Calculated properties

crystal	space group	system	functional	result
N5V3Zr2	No. 166	ε_[0001] = -0.75%, uniaxial	CHGNet 0.3.0 (machine-learned potential)	strain energy per atom 0.304 meV/atom; σ_uniaxial (tensile > 0) -1.201 GPa
ordered GaTe0.125Se0.875	No. 156	ε_[11-20] = +0.5%, uniaxial	PET-OMat-S+D3(BJ) (machine-learned potential)	strain energy per atom 0.140 meV/atom; σ_uniaxial (tensile > 0) 0.377 GPa
fluorite-type cobalt disilicide	No. 225	biaxially strained by +2% in the (001) plane	GFN1-xTB (tight binding)	strain energy per atom 5.589 meV/atom; mean in-plane stress (negative in compression) 3.261 GPa
molybdenum(IV) selenide	-	two-dimensional crystal, uniaxial strain εyy = +2.4%, y in-plane and ⊥ shortest lattice vector	PBEsol	strain energy per atom 5.670 meV/atom; 2D uniaxial stress σ (positive in tension) 2.534 N/m
In2Ga3AlSb6	P3m1	+1% biaxial strain in the (0001) plane	PET-MAD-S 1.6 (machine-learned potential)	strain energy per atom 2.040 meV/atom; mean in-plane stress (negative in compression) 1.030 GPa
K2NbO6Sb	No. 123	biaxially strained by -2.4% in the (001) plane	PET-OMAD-S (machine-learned potential)	strain energy per atom 19.96 meV/atom; mean in-plane stress (negative in compression) -11.17 GPa
cubic LaAlO3	Pm-3m	-1.6% uniaxial strain along [111]	PBE	strain energy per atom 3.327 meV/atom; σ_uniaxial (tensile > 0) -5.978 GPa
ordered Ga0.5Al0.5N	No. 166	under biaxial strain of +2% in the (0001) plane, other dimensions fixed	revPBE+D3	strain energy per atom 14.07 meV/atom; mean in-plane stress (negative in compression) 11.77 GPa
C2K2Pt	No. 164	ε_[11-20] = +3%, uniaxial	r2SCAN	strain energy per atom 1.904 meV/atom; σ_uniaxial (tensile > 0) 0.859 GPa
wurtzite aluminum monophosphide	-	uniaxial ε_[1-100] = +2%, ε⊥ = 0	PBEsol	strain energy per atom 3.808 meV/atom; σ_uniaxial (tensile > 0) 2.955 GPa
AlGa2P3	No. 119	biaxially strained by -0.8% in the (001) plane	PBE	strain energy per atom 1.202 meV/atom; mean in-plane stress (negative in compression) -1.083 GPa
24R-carborundum	-	+1.5% [1-100]/[0001] shear strain	PET-OMat-S (machine-learned potential)	strain energy per atom 1.179 meV/atom; shear stress 2.392 GPa